KHBr2 (R-3m), -3.6% uniaxial strain along [1-100] by TPSSh -> volume 38.1 Å³ per atom
rhombohedral barium bismuthate (R3̄), +2.25% biaxial strain in the (11-20) plane by GGA-PBEsol (remark: doubtful: the cells may differ in a second way, such as a distortion that only some of them made, so their differences needn't come from the stated change) -> energy relative to the unstrained cell 3.978 meV/atom